{"compound": "LiScU2O8", "space_group": "C2/m, monoclinic", "method": "r2SCAN", "density [g/cm³]": 7.11, "energy above competing phases [meV/atom]": 12, "cohesive energy [eV/atom]": 6.55}
{"compound": "Na5Co2F12", "space_group": "P1, triclinic", "method": "r2SCAN+U", "density [g/cm³]": 3.18, "energy above competing phases [meV/atom]": 15}
{"compound": "FeAlF6", "space_group": "Fm-3m, cubic", "method": "r2SCAN", "density [g/cm³]": 3.15, "energy above competing phases [meV/atom]": 32, "cohesive energy [eV/atom]": 4.91}
{"compound": "Sr3Be2O5", "space_group": "P21/c, monoclinic", "method": "r2SCAN", "density [g/cm³]": 4.31, "energy above competing phases [meV/atom]": 3, "cohesive energy [eV/atom]": 5.70}
{"compound": "TlTi2F7", "space_group": "I4/mmm, tetragonal", "method": "r2SCAN", "density [g/cm³]": 5.38, "energy above competing phases [meV/atom]": 91, "cohesive energy [eV/atom]": 4.99}
{"compound": "TbCrO4", "space_group": "Cmc21", "method": "r2SCAN+U", "density [g/cm³]": 6.71, "energy above competing phases [meV/atom]": 144}
{"compound": "AgCoCrF6", "space_group": "Pc", "method": "r2SCAN+U", "density [g/cm³]": 4.76, "energy above competing phases [meV/atom]": 61}
{"compound": "CsRbNiAs2", "space_group": "Cmcm, orthorhombic", "method": "r2SCAN", "density [g/cm³]": 4.69, "energy above competing phases [meV/atom]": -13, "cohesive energy [eV/atom]": 2.91}
{"compound": "Mn7O12", "space_group": "P-1", "method": "r2SCAN", "density [g/cm³]": 4.76, "energy above competing phases [meV/atom]": 21, "cohesive energy [eV/atom]": 5.01}
{"compound": "LiGaS2", "space_group": "I-42d", "method": "r2SCAN", "density [g/cm³]": 2.93, "energy above competing phases [meV/atom]": -103, "cohesive energy [eV/atom]": 3.77, "measured": "LiGaS2 (Pna21): density 2.94 g/cm³ (calculated X-ray density)"}
{"compound": "Nd2Mg2Ru", "space_group": "I4/mmm, tetragonal", "method": "PBE", "density [g/cm³]": 5.68, "energy above competing phases [meV/atom]": 41, "states at Fermi level [per eV per atom]": 0.65}
{"compound": "ScCrH4", "space_group": "P4/mmm, tetragonal", "system": "no spin", "method": "r2SCAN", "density [g/cm³]": 3.96, "cohesive energy [eV/atom]": 3.08, "states at Fermi level [per eV per atom]": 0.52}
{"compound": "AgCuCl2", "space_group": "R3m, rhombohedral", "method": "r2SCAN+rVV10", "density [g/cm³]": 4.97, "energy above competing phases [meV/atom]": 49, "cohesive energy [eV/atom]": 3.09}
{"compound": "Ca3V2O8", "space_group": "R-3m, rhombohedral", "method": "r2SCAN", "density [g/cm³]": 3.22, "energy above competing phases [meV/atom]": 37, "cohesive energy [eV/atom]": 5.99, "measured": "Ca3V2O8 (II, trigonal, R3c): density 3.172 g/cm³"}
{"compound": "Fe9NbO16", "space_group": "P3m1, trigonal", "method": "r2SCAN+U", "density [g/cm³]": 4.94, "energy above competing phases [meV/atom]": 51}
{"compound": "ordered Hf0.4Zr0.6Si", "space_group": "Cmcm, orthorhombic", "method": "r2SCAN", "density [g/cm³]": 7.40, "energy above competing phases [meV/atom]": 2, "cohesive energy [eV/atom]": 6.24, "states at Fermi level [per eV per atom]": 0.23}
{"compound": "ordered Na0.2Li0.8F", "space_group": "I4/mmm, tetragonal", "method": "r2SCAN", "density [g/cm³]": 2.69, "energy above competing phases [meV/atom]": 48, "cohesive energy [eV/atom]": 4.26}
{"compound": "Li3Rh3Bi4", "space_group": "Fm-3m, cubic", "method": "r2SCAN", "density [g/cm³]": 6.09, "energy above competing phases [meV/atom]": 369, "cohesive energy [eV/atom]": 3.04}
{"compound": "NaInS2", "space_group": "R-3m, rhombohedral", "method": "r2SCAN+rVV10", "density [g/cm³]": 4.06, "energy above competing phases [meV/atom]": -81, "cohesive energy [eV/atom]": 3.60}
{"compound": "Cr3O8", "space_group": "P-1, triclinic", "method": "r2SCAN+U", "density [g/cm³]": 3.13, "energy above competing phases [meV/atom]": 65}
{"compound": "Hf2Ir6B7", "space_group": "P-3, trigonal", "method": "PBE", "density [g/cm³]": 15.21, "energy above competing phases [meV/atom]": 12, "cohesive energy [eV/atom]": 7.25, "states at Fermi level [per eV per atom]": 0.16}
{"compound": "Hf3Rh2IrBi3", "space_group": "P3m1, trigonal", "method": "PBE", "density [g/cm³]": 12.94, "energy above competing phases [meV/atom]": -10, "cohesive energy [eV/atom]": 5.68, "states at Fermi level [per eV per atom]": 0.009}
{"compound": "6H-SiC", "method": "r2SCAN", "density [g/cm³]": 3.22, "energy above competing phases [meV/atom]": -300, "cohesive energy [eV/atom]": 6.44, "measured": "density 3.217 g/cm³ (6H, X-ray), cohesive energy 6.34 eV per atom (6H)"}
{"compound": "CdMnOF2", "space_group": "I212121, orthorhombic", "method": "r2SCAN", "density [g/cm³]": 5.59, "energy above competing phases [meV/atom]": 85, "cohesive energy [eV/atom]": 3.98}